DFT results

gas-phase dissociative electron attachment e⁻ + Ru(CO)4(thf) → Ru(CO)3(thf)⁻ + CO, thf: tetrahydrofuran by B2GP-PLYP-D3(BJ)//ωB97X-D3(BJ) (remark: not checked against measurements) => thermodynamic threshold (T = 0 K) 0.15 eV
decomposition of surface-bound CH₂CH₂CH₂C to surface-bound CHCH₂CH₂C and hydrogen adatom on Ir(211) by rev-vdW-DF2 (remark: this method missed its lab check) => forward activation barrier from the adsorbed reactant 0.24 eV
organosilicate glass (SiCOH) with CH3/Si = 2/3 (Si₂₇C₁₈O₄₅H₅₄ model), reaction Si-O + NH3 → Si-NH2 + H-O of one molecule with one Si-O bond, breaking one 1.63 Å bond, chosen for its low saddle-point energy, between an attacked Si with 4 O ligands and a leaving O linking 2 Si at an angle of 126° by r2SCAN+rVV10 (remark: this method missed its lab check on reaction energies; the glass is a bond-switching model) => Δ_rG at 25 °C and gas partial pressures of 1 bar each 0.58 eV, Δ_rG at 400 °C and gas partial pressures of 1 bar each 1.16 eV, Δ_rG at 900 °C and gas partial pressures of 1 bar each 1.88 eV
Si(GeH₃)(OH)₂-H + HO₂⁻ reaction (Si-H oxidation in water, cluster model of SiGe), 3 additional explicit water molecules, 1 M etchant, stepwise oxidation by PBE0-D3(BJ)/SMD//B3LYP-D4 (remark: this method missed its lab check) => complexation free energy at 25 °C (reactant complex minus separated reactants) -16.9 kJ mol⁻¹, G(TS1) − G(separated reactants) for Si–O formation at 25 °C 21.6 kJ mol⁻¹, free energy ΔG of the reaction intermediate referenced to infinitely separated reactants (adduct, 25 °C) 1.1 kJ mol⁻¹, free energy of the second transition state (formation of the H-O bond with cleavage of the Si-H and O-O bonds) with respect to the isolated reactants at 25 °C 35.0 kJ mol⁻¹, ΔG(separated reactants → product complex) at 25 °C -457.7 kJ mol⁻¹
HfO2/SiO2 on Si(001), Si atom (bonded to 1 H at 1.53 Å, 1 O at 1.70 Å and 3 Si at 2.43 to 2.53 Å; bonded to the added H; 0.2 Å into the Si from the Si/SiO2 interface at the channel's upper face) at interstitial H (charge -1; 0.9 Å into the amorphous SiO2 from the Si/SiO2 interface at the channel's upper face) in a stack by PBEsol ΔSCF on HSE06 geometries (remark: atoms' shifts narrowly missed their lab check; one small model of the interface; the frozen core made Si's shifts 12% too large in test molecules) => Si 2p core-level shift relative to the same atom in the defect-free structure -0.67 eV, Si 2p ΔBE, initial-state part (with defect minus without, same atom) -0.75 eV, final-state relaxation contribution to the Si 2p BE shift vs. the same atom with no defect 0.08 eV
zinc blende GaN with Lu on 4.17% of the cation sites, stress-free, one quasi-random Ga46Lu2N48 cell by DFT-r2SCAN (remark: not checked against measurements) => lattice constant a 4.525 Å
cubic BN (F4̄3m), substitutional C impurity at the N site (CN), q = -1, defect density 1×10²⁰ cm⁻³, without phonon-carrier scattering by PBEsol (partly with r2SCAN force constants) + T-matrix and Boltzmann transport (remark: the same calculation in r2SCAN missed its lab check on dopants that give free carriers; the defect's scattering is probably a little low) => mean phonon-defect scattering rate τ⁻¹ at a frequency of 3 THz 0.0016 ns⁻¹, mean phonon-defect scattering rate τ⁻¹ at a frequency of 4 THz 0.0057 ns⁻¹, mean phonon-defect scattering rate τ⁻¹ at a frequency of 6 THz 0.033 ns⁻¹, mean phonon-defect scattering rate τ⁻¹ at a frequency of 8 THz 0.10 ns⁻¹, mean phonon-defect scattering rate τ⁻¹ at a frequency of 12 THz 0.44 ns⁻¹, mean phonon-defect scattering rate τ⁻¹ at a frequency of 16 THz 1.6 ns⁻¹
interstitial N₂ in a-InGaZnO with In:Ga:Zn = 4:1:1, Fermi level at the bottom of the conduction band, with N₂ gas as the reference state by DD-PBE0 (remark: a learned potential made the glass; not checked against measurements; without dispersion) => s.d. of the q = 0 defect formation energy (DFE) among sites next to voids 0.33 eV
bare Mo(110), C atom (bonded to 2 C and S, and to Mo of the surface) of intact adsorbed PhSH, coverage 0.89 per nm² by RPBE ΔSCF on r2SCAN+rVV10 geometries (remark: its lab check passed, but had no case like this; at best metastable, as a reacted form is lower) => E_B(C 1s) (E_F = 0, calibrated to one experimental line) 284.73 eV
Ga₂O₃ in the amorphous phase, O atom (bonded to 3 Ga at 1.86 to 1.91 Å), no defects, quench #3 by LAK on r2SCAN geometries (remark: such values missed their lab check; a learned potential made the glass) => oxygen-17 quadrupolar coupling C_Q 6.10 MHz
reaction Co(EtCp)2(g) + Si2H6(g) → CoSi2(s) + 2 cyclo[C(CHCH3)CHCHCHCH](g) + 4 H2(g) by r2SCAN+rVV10//rev-vdW-DF2 (remark: this method missed its lab check, putting depositions too far uphill) => reaction energy from total electronic energies 0.63 eV, reaction Gibbs energy at 200 °C with all gaseous species at partial pressures of 1 bar -2.11 eV, reaction Gibbs energy at 300 °C with all gaseous species at partial pressures of 1 bar -2.60 eV, reaction Gibbs energy at 400 °C with all gaseous species at partial pressures of 1 bar -3.09 eV
decomposition of surface-bound CoH(PF₃)₂ to surface-bound Co(PF₃)₂ and hydrogen adatom on Co(0001) by harmonic transition-state theory on r2SCAN+rVV10//rev-vdW-DF2 (remark: the same calculation in rev-vdW-DF2 missed its lab check on barriers) => base-10 logarithm of the forward reaction rate constant in s⁻¹ at 200 °C 9.8, base-10 logarithm of the forward reaction rate constant in s⁻¹ at 300 °C 10.4, base-10 logarithm of the forward reaction rate constant in s⁻¹ at 400 °C 10.8